Relaxed structures from a DFT study of Mg on Hf's site next to S on O's site in HfO2 (P21/c)

They can include metastable forms and reference structures, such as a clean host or a free molecule. Learned potentials proposed many of the starting structures, and made any amorphous part.

A periodic cell (Hf47MgO95S, charge +2), relaxed in r2SCAN:
144
Lattice="-4.2421 10.3633 -5.2226 4.2421 10.3633 5.2226 11.0983 -5.1817 -5.2226" pbc="T T T"
Hf 7.696 7.542 -8.941
O 6.098 6.5 -8.002
O 6.507 3.851 -7.806
O 6.693 9.101 -7.712
O 3.355 6.966 -7.001
O 8.458 1.85 -6.921
O 8.668 6.771 -6.95
Hf -0.007 8.001 -6.745
Hf 5.085 8.048 -6.735
Mg 6.059 5.234 -6.496
Hf 7.319 0.203 -6.298
Hf 2.217 5.408 -6.336
Hf 2.192 10.601 -6.333
Hf 7.321 10.579 -6.305
O 4.061 4.459 -6.156
O 9.068 -0.825 -6.063
S 8.338 5.534 -6.044
O -1.213 9.464 -5.976
O 9.043 9.465 -6.023
O 3.921 9.553 -6.049
O 5.728 11.719 -5.352
O 10.856 -3.861 -5.348
O 5.731 1.287 -5.346
O 10.893 1.291 -5.339
O 0.634 6.527 -5.338
O 10.875 6.547 -5.312
O 0.621 11.696 -5.339
O 10.845 11.713 -5.309
O 5.63 6.627 -5.212
O 6.107 3.787 -5.066
O 1.128 9.043 -5.12
O 6.231 9.086 -5.11
O 8.207 6.126 -4.549
O 8.049 0.869 -4.405
O 2.895 5.993 -4.394
O 2.926 11.238 -4.416
O 8.038 11.212 -4.407
O -2.171 11.264 -4.409
Hf 9.751 15.298 -4.18
Hf 9.765 -0.211 -4.136
Hf 4.628 4.963 -4.056
Hf 9.758 10.136 -4.131
Hf -0.45 10.17 -4.13
Hf 4.639 10.173 -4.14
Hf 9.931 4.983 -4.006
Hf 12.005 2.332 -3.701
Hf 6.861 2.391 -3.727
Hf 1.796 7.571 -3.734
Hf 6.78 7.62 -3.68
Hf 12.024 7.584 -3.677
Hf 1.784 12.749 -3.707
Hf 6.839 12.742 -3.726
Hf 11.951 12.8 -3.654
O 8.609 3.534 -3.518
O 8.532 13.782 -3.483
O 8.589 -1.697 -3.429
O 3.466 3.442 -3.427
O 3.505 8.62 -3.438
O 8.576 8.62 -3.436
O 3.493 13.829 -3.42
O -1.702 8.782 -3.251
O -1.643 13.793 -3.345
O 5.302 1.266 -2.739
O 10.413 1.262 -2.734
O 5.276 6.43 -2.665
O 10.452 6.439 -2.683
O 0.176 6.46 -2.727
O 0.209 11.638 -2.716
O 5.268 11.603 -2.717
O 10.432 11.584 -2.705
O 5.311 16.805 -2.721
O 5.789 -1.24 -2.509
O 0.692 3.944 -2.51
O 5.785 3.923 -2.472
O 10.953 3.92 -2.503
O 0.706 9.107 -2.522
O 5.79 9.079 -2.501
O 10.896 9.089 -2.499
O 0.728 14.326 -2.487
O 5.803 14.293 -2.509
O 7.648 6.822 -1.912
O 2.506 1.703 -1.815
O 12.732 1.715 -1.815
O 7.611 1.765 -1.818
O 2.476 6.905 -1.795
O 12.736 6.938 -1.778
O 2.493 12.114 -1.777
O 7.552 12.088 -1.795
O 2.513 17.283 -1.804
Hf -0.789 7.851 -1.606
Hf 9.287 13.052 -1.552
Hf -0.872 2.805 -1.527
Hf 4.225 2.782 -1.522
Hf 9.329 2.809 -1.535
Hf 4.199 7.969 -1.498
Hf 9.314 7.99 -1.53
Hf 4.234 13.184 -1.523
Hf -0.747 13.255 -1.498
Hf 1.329 0.211 -1.085
Hf 1.365 5.355 -1.078
Hf 6.434 5.391 -1.073
Hf 11.565 5.417 -1.054
Hf 1.343 10.597 -1.105
Hf 6.403 10.564 -1.074
Hf 1.351 15.822 -1.049
O 3.055 4.285 -0.782
O 8.16 4.312 -0.821
O 13.28 4.323 -0.843
O 3.028 9.498 -0.818
O 8.126 9.465 -0.811
O 3.055 14.701 -0.8
O 4.848 6.507 -0.083
O 9.968 6.532 -0.11
O 4.841 11.692 -0.106
O 0.069 9.011 0.028
O 0.253 3.808 0.118
O 5.36 3.842 0.131
O 10.46 3.859 0.087
O 5.339 9.021 0.107
O 10.475 9.036 0.101
O 0.288 14.244 0.127
O 5.382 14.204 0.088
O 0.26 19.393 0.094
O 2.07 6.008 0.828
O 12.272 6.04 0.822
O 7.193 6.078 0.788
O 2.018 11.175 0.841
O 7.17 11.227 0.794
O 2.094 16.476 0.855
Hf 3.792 4.944 1.116
Hf 8.906 4.98 1.078
Hf 3.776 10.145 1.098
Hf 8.894 10.143 1.083
Hf 3.803 15.331 1.059
Hf 6 7.559 1.53
Hf 11.115 7.574 1.526
Hf 5.993 12.723 1.517
O 2.603 8.611 1.77
O 7.71 8.658 1.817
O 2.642 13.811 1.781
O 4.432 6.439 2.521
O 4.422 11.623 2.499
O 4.91 9.112 2.715
Hf 3.36 7.978 3.693

A periodic cell (Hf47MgO95S), relaxed in r2SCAN:
144
Lattice="-4.2421 10.3633 -5.2226 4.2421 10.3633 5.2226 11.0983 -5.1817 -5.2226" pbc="T T T"
Mg 7.668 7.853 -9.03
O 6.167 6.416 -7.841
O 6.625 3.855 -7.717
S 9.002 5.976 -7.721
O 6.636 9.137 -7.733
O 8.482 1.693 -7.051
O 3.365 6.911 -7.023
Hf 5.04 2.767 -6.763
Hf 5.113 7.98 -6.771
Hf -0.034 8.029 -6.722
Hf 7.291 0.213 -6.318
Hf 7.096 5.275 -6.258
Hf 2.196 5.413 -6.317
Hf 2.221 10.58 -6.327
Hf 7.307 10.563 -6.342
O 8.974 -0.892 -6.028
O 3.916 4.312 -6.023
O 8.99 9.367 -6.006
O 3.924 9.49 -6.035
O -1.217 9.561 -5.963
O 8.903 4.171 -5.918
O 10.844 -3.868 -5.36
O 10.862 6.533 -5.407
O 0.648 11.684 -5.358
O 5.755 11.687 -5.358
O 5.72 1.328 -5.34
O 10.838 1.372 -5.346
O 0.622 6.532 -5.333
O 5.668 6.503 -5.277
O 10.851 11.704 -5.341
O 6.177 3.83 -5.079
O 1.138 9.033 -5.098
O 6.238 9.012 -5.12
O 8.121 6.216 -4.658
O 8.07 11.232 -4.451
O 8.051 0.904 -4.433
O 2.906 6.026 -4.391
O 2.986 11.247 -4.444
Hf 9.758 4.976 -4.171
O -2.16 11.404 -4.174
Hf 9.763 -0.213 -4.146
Hf 4.603 4.955 -4.088
Hf -0.368 10.132 -4.106
Hf 4.674 10.132 -4.147
Hf 9.762 10.124 -4.141
Hf 9.796 15.379 -4.11
Hf 6.873 2.368 -3.682
Hf 11.974 2.389 -3.721
Hf 1.761 7.546 -3.685
Hf 6.871 7.55 -3.712
Hf 11.994 7.559 -3.71
Hf 6.883 12.731 -3.73
Hf 11.987 12.719 -3.704
Hf 1.861 12.766 -3.743
O -1.589 8.56 -3.477
O 8.575 -1.71 -3.42
O 3.462 3.43 -3.395
O 8.529 3.566 -3.356
O 3.482 8.639 -3.425
O 8.559 8.678 -3.382
O 8.587 13.826 -3.433
O 3.541 13.856 -3.399
O -1.627 13.886 -3.335
O 10.412 6.445 -2.761
O 0.429 11.663 -2.793
O 5.306 1.261 -2.73
O 10.408 1.287 -2.747
O 0.192 6.425 -2.718
O 5.303 6.433 -2.71
O 5.314 11.617 -2.738
O 10.397 11.589 -2.73
O 5.287 16.827 -2.719
O 5.786 -1.249 -2.492
O 0.683 3.913 -2.515
O 5.768 3.922 -2.479
O 10.906 3.933 -2.511
O 0.681 9.112 -2.489
O 5.797 9.093 -2.497
O 10.898 9.089 -2.509
O 0.757 14.321 -2.496
O 5.843 14.308 -2.507
O 7.66 6.82 -1.879
O 7.634 1.716 -1.821
O 12.741 1.692 -1.828
O 2.505 6.909 -1.803
O 12.725 6.9 -1.818
O 2.588 12.108 -1.787
O 7.605 12.05 -1.827
O 2.497 17.312 -1.783
O 2.467 1.715 -1.737
Hf -0.761 13.262 -1.585
Hf -0.892 2.814 -1.506
Hf 4.204 2.792 -1.498
Hf 9.344 2.828 -1.525
Hf -0.921 7.99 -1.528
Hf 4.221 7.979 -1.524
Hf 9.334 7.983 -1.534
Hf 4.271 13.187 -1.516
Hf 1.251 0.205 -1.098
Hf 1.301 5.393 -1.09
Hf 6.434 5.389 -1.08
Hf 11.569 5.4 -1.1
Hf 1.371 10.613 -1.116
Hf 6.426 10.562 -1.085
Hf 1.363 15.791 -1.08
O 3.035 4.314 -0.801
O 8.136 4.284 -0.761
O 13.277 4.31 -0.799
O 8.127 9.45 -0.782
O 3.057 9.496 -0.813
O 3.083 14.705 -0.818
O 4.881 6.522 -0.115
O 9.993 6.512 -0.128
O 4.879 11.693 -0.109
O 0.186 3.927 0.04
O 5.349 3.85 0.118
O 10.477 3.847 0.097
O 5.354 9.028 0.126
O 10.456 9.028 0.114
O 0.221 9.07 0.101
O 0.269 14.235 0.1
O 5.377 14.205 0.116
O 0.264 19.415 0.14
O 2.058 6.074 0.788
O 7.202 6.085 0.802
O 12.298 6.059 0.81
O 2.066 11.235 0.797
O 7.183 11.237 0.809
O 2.062 16.387 0.814
Hf 3.757 4.965 1.09
Hf 8.929 4.986 1.087
Hf 3.777 10.146 1.084
Hf 8.893 10.147 1.091
Hf 3.796 15.322 1.09
Hf 6.003 7.556 1.523
Hf 11.114 7.562 1.524
Hf 5.989 12.727 1.535
O 2.604 8.647 1.805
O 7.698 8.678 1.846
O 2.613 13.819 1.799
O 4.437 6.451 2.495
O 4.423 11.612 2.49
O 4.909 9.125 2.742
Hf 3.331 7.984 3.705

A periodic cell (Hf47MgO95S, charge -2), relaxed in r2SCAN:
144
Lattice="-4.2421 10.3633 -5.2226 4.2421 10.3633 5.2226 11.0983 -5.1817 -5.2226" pbc="T T T"
Mg 7.701 7.99 -8.678
O 6.037 6.465 -7.88
O 6.691 3.919 -7.742
O 6.56 9.231 -7.667
O 8.467 1.752 -6.993
O 3.317 6.951 -6.986
Hf 5.112 2.843 -6.765
O 8.353 7.165 -6.667
Hf -0.025 7.994 -6.739
Hf 5.1 7.977 -6.743
Hf 7.337 5.479 -6.385
Hf 7.295 0.222 -6.31
Hf 2.193 5.406 -6.305
Hf 2.212 10.582 -6.313
Hf 7.291 10.613 -6.29
O 9.071 4.376 -6.104
O 8.993 -0.865 -6.042
O 3.917 4.331 -6.033
O -1.165 9.522 -6.023
O 3.924 9.53 -6.031
O 9.063 9.622 -6.023
O 10.677 -3.983 -5.559
O 5.719 1.343 -5.336
O 10.836 1.342 -5.33
O 0.614 6.502 -5.32
O 5.719 6.522 -5.303
O 10.855 6.509 -5.317
O 0.622 11.676 -5.315
O 5.729 11.718 -5.332
O 10.853 11.676 -5.328
O 6.235 3.85 -5.132
O 1.183 8.978 -5.128
O 6.227 9.036 -5.087
O 8.015 0.858 -4.404
O 2.936 6.015 -4.395
O 2.923 11.215 -4.391
O 8.032 11.236 -4.366
O 7.986 5.95 -4.339
Hf 9.75 -0.217 -4.133
Hf 4.684 4.96 -4.14
Hf 9.754 4.975 -4.146
Hf -0.329 10.072 -4.103
Hf 4.659 10.147 -4.13
Hf 9.769 10.164 -4.128
Hf 9.864 15.415 -4.138
S -2.486 11.101 -3.958
Hf 6.864 2.385 -3.712
Hf 11.975 2.382 -3.707
Hf 1.78 7.509 -3.679
Hf 6.882 7.542 -3.715
Hf 11.974 7.553 -3.697
Hf 1.757 12.746 -3.678
Hf 12.004 12.738 -3.713
Hf 6.901 12.776 -3.69
O 8.609 3.422 -3.458
O -1.497 8.461 -3.486
O 8.561 -1.717 -3.421
O 3.496 3.444 -3.413
O 3.496 8.613 -3.429
O 8.607 8.612 -3.449
O 3.505 13.801 -3.439
O 8.614 13.856 -3.424
O -1.586 13.916 -3.32
O 5.297 1.26 -2.722
O 10.395 1.31 -2.737
O 0.206 6.394 -2.696
O 5.299 6.432 -2.714
O 10.383 6.444 -2.729
O 0.228 11.603 -2.692
O 5.317 11.627 -2.731
O 10.421 11.631 -2.723
O 5.282 16.8 -2.721
O 5.779 -1.242 -2.504
O 0.69 3.898 -2.496
O 5.798 3.926 -2.5
O 10.897 3.95 -2.508
O 0.728 9.087 -2.49
O 5.795 9.11 -2.495
O 10.897 9.117 -2.502
O 0.757 14.295 -2.491
O 5.801 14.304 -2.497
O 2.495 1.712 -1.78
O 7.6 1.75 -1.791
O 12.693 1.751 -1.794
O 2.508 6.887 -1.783
O 7.593 6.936 -1.777
O 12.673 6.933 -1.805
O 2.524 12.091 -1.784
O 7.614 12.121 -1.784
O 2.489 17.283 -1.781
Hf -0.897 2.794 -1.5
Hf 4.212 2.796 -1.511
Hf 9.337 2.815 -1.537
Hf -0.895 7.977 -1.525
Hf 4.225 7.983 -1.522
Hf 9.336 7.983 -1.528
Hf -0.953 13.202 -1.497
Hf 4.236 13.17 -1.527
Hf 1.283 0.203 -1.129
Hf 1.302 5.356 -1.053
Hf 6.432 5.402 -1.09
Hf 11.564 5.396 -1.075
Hf 1.323 10.592 -1.074
Hf 6.448 10.589 -1.103
Hf 1.324 15.748 -1.084
O 3.046 4.303 -0.793
O 8.164 4.341 -0.833
O 13.231 4.282 -0.807
O 3.055 9.502 -0.822
O 8.172 9.516 -0.83
O 3.069 14.688 -0.818
O 4.878 6.529 -0.111
O 9.966 6.52 -0.108
O 4.879 11.697 -0.137
O 5.362 3.835 0.108
O 0.183 3.861 0.112
O 10.46 3.854 0.111
O 0.249 9.027 0.104
O 5.368 9.03 0.11
O 10.461 9.026 0.111
O 0.233 14.201 0.114
O 5.367 14.202 0.115
O 0.222 19.308 0.059
O 7.165 6.03 0.826
O 12.282 6.044 0.826
O 2.057 6.054 0.819
O 2.067 11.226 0.816
O 7.174 11.215 0.815
O 2.04 16.349 0.841
Hf 3.786 4.952 1.113
Hf 8.899 4.97 1.084
Hf 3.79 10.142 1.075
Hf 8.902 10.15 1.087
Hf 3.784 15.308 1.101
Hf 5.995 7.552 1.526
Hf 11.116 7.552 1.528
Hf 6.009 12.736 1.518
O 2.61 8.641 1.793
O 7.722 8.63 1.794
O 2.615 13.795 1.79
O 4.451 11.62 2.432
O 4.425 6.437 2.507
O 4.914 9.097 2.707
Hf 3.329 7.982 3.708
